Computed values

Within r2SCAN, Ti2TaAl5 [I4/mmm] is found to have a calculated band-gap energy of 0.0 eV.
indium disilicate (In2Si2O7) [C2/m] was studied in DD-PBE0, where its calculated minimum vertical band gap equals 6.194 eV.
Within LDA, Au2GeSe2Te [Imm2] is found to have a calculated band-gap energy of 0.0 eV.
Within WC, SrCuO2 [Cmcm] (-3% biaxial strain in the (010) plane, other dimensions held) is found to have a strain energy of 19.20 meV/atom and an average in-plane stress (tensile positive) of -7.946 GPa.